DFT results

SrMg2S3 (P-3m1)
functional: PBEsol+D3(BJ)
formation energy: -1.83 eV/atom

HfTiPd6Zn4 (I4/mmm)
functional: HSE06 hybrid DFT
formation energy: -0.70 eV/atom

ScAl4As5 (I-4)
functional: MACE-MPA-0 (machine-learned potential)
formation energy: -0.51 eV/atom

Al2In2AsSb3 (C2)
functional: HSE06 hybrid DFT
formation energy: -0.30 eV/atom

CaCdZn3Se5 (Imm2)
functional: DFT (PBEsol)
formation energy: -0.82 eV/atom

Sc2TiN3 (Immm)
functional: MACE-MPA-0 (machine-learned potential)
formation energy: -1.90 eV/atom

WOF3 (Cmcm)
functional: HSE06 hybrid DFT
remark: doubtful: it includes the strain energy of another functional's geometry
formation energy: -2.44 eV/atom

WNbSi2 (P4mm)
functional: MS-B86bl
formation energy: -0.29 eV/atom

La2IrNi2 (Immm)
functional: DFT (PBEsol)
formation energy: -0.45 eV/atom

Rb2CdF2Cl2 (I4/mmm)
functional: r2SCAN+D3(BJ)
formation energy: -2.42 eV/atom

Ca3Sn2PbSe6 (C2/m)
functional: SCAN
remark: doubtful: it includes the strain energy of another functional's geometry
formation energy: -1.35 eV/atom

Hf2Zr3NbN6 (P-62m)
functional: SevenNet-l3i5 (machine-learned potential)
formation energy: -1.61 eV/atom

Fr2TlInI6 (Fm-3m)
functional: r2SCAN meta-GGA
formation energy: -1.26 eV/atom

antiperovskite Mg3NAs (Pm-3m)
functional: HSE06 hybrid DFT
remark: doubtful: it includes the strain energy of another functional's geometry
formation energy: -0.84 eV/atom

BaMgGa2Al (I-4m2)
functional: PET-MAD-S 1.6 (machine-learned potential)
formation energy: -0.43 eV/atom

Mg2Cd3ZnO6 (C2)
functional: r2SCAN meta-GGA
formation energy: -1.71 eV/atom